DFT results

With PBEsol+DMFT, we obtain for intermetallic NbRuCoTi (space group F-43m, no. 216) (remark: not the ground state) a calculated band gap of 0.00 eV.
With evGW@r2SCAN, we obtain for Hg2Cd5STe6 (space group Cm, no. 8) a calculated band gap of 0.98 eV.
With DFT-HSE06, we obtain for Ga2STe2 (space group Imm2, no. 44) (+1.5% biaxial strain in the (100) plane, other dimensions held) a calculated band gap of 2.36 eV.
Calculations on HgSe (space group I-43m) with DFT-HSE06 (remark: doubtful) yield a calculated band gap of 0.33 eV. Experiment gives HgSe (F-43m) a band gap of 0.0 eV (zero-gap material).
With DFT (LDA), we obtain for intermetallic Nb2V3Fe (space group R-3m, no. 166) (+1.6% biaxial strain in the (0001) plane, other dimensions held) a calculated band gap of 0.00 eV.
With vdW-DF3-opt2, we obtain for L12 Pt3Ti (space group Pm-3m, no. 221) a calculated band gap of 0.00 eV.
With mTASK, we obtain for CsPbInCl6 (cesium lead indium chloride) (space group P312, no. 149) (-1.5% biaxial strain in the (0001) plane) a calculated band gap of 5.04 eV.
Calculations on C8H7Cl4N2O2 (space group P2_1/m, no. 11) (at 4.5 GPa) with vdW-DF3-opt2 yield a calculated band gap of 0.00 eV.